compound	system	method	remark	work function φ [eV]
SSe₃SnZr	freestanding sheet	r2SCAN meta-GGA	doubtful	6.08
PtSTe	sheet	DFT (PBEsol)	doubtful	4.10
niobium molybdenum tungsten sulfide (Nb₂MoWS₈)	freestanding sheet	revPBE	-	5.96
iron telluride	freestanding sheet	HSE06 hybrid DFT	doubtful: this k-mesh is coarse for a metal	4.89
Ta2Te3Se	sheet	DFT-LDA	doubtful	4.79
bismuth niobium selenide (BiNbSe₄)	freestanding sheet, εyy = +1.5%, other strain components zero, y in-plane and ⊥ shortest lattice vector	DFT-LDA	-	5.77
titanium molybdenum telluride (TiMoTe₄)	freestanding sheet	DFT-LDA	-	5.01
AsClTa	freestanding sheet, uniaxially strained by +3.2% along a shortest lattice vector	DFT (PBE)	doubtful: the cells may differ in a second way, such as a distortion that only some of them made, so their differences needn't come from the stated change	5.19
iron selenide	freestanding sheet, isotropic in-plane strain of +1.5%	DFT (PBE)	doubtful	4.45
S₂Se₂TiW	freestanding sheet	rSCAN	-	5.87
S₂Se₂SnTi	freestanding sheet, isotropic in-plane strain of +1.5%	revPBE	-	5.89
MoReS2Se2	sheet, +1.6% biaxial strain in its plane	DFT (PBEsol)	-	4.34